With optB86b-vdW on r2SCAN geometries, we obtain for Y impurity in B2Zr (space group P6/mmm, no. 191) (rich limits set by the pure elements or spontaneous vacancies, ignoring other compounds) (remark: the same calculation in r2SCAN missed its lab check; may not be converged with the cell's size; this route is in doubt) a Zr-rich equilibrium activation enthalpy of diffusion via V_Zr, with its most stable site as the zero of energy of 11.47 eV and an equilibrium Ea for Zr-vacancy-assisted diffusion from the ground-state site, B-rich of 8.31 eV.
Calculations on Os impurity in Si2Zr (space group Cmcm, no. 63) (rich limits set by the pure elements or spontaneous vacancies, ignoring other compounds) with optB86b-vdW on r2SCAN geometries (remark: the same calculation in r2SCAN missed its lab check; this route is in doubt) yield a Zr-rich equilibrium activation enthalpy of diffusion via V_Zr, with its most stable site as the zero of energy of 10.29 eV and an equilibrium Ea for Zr-vacancy-assisted diffusion from the ground-state site, Si-rich of 6.27 eV.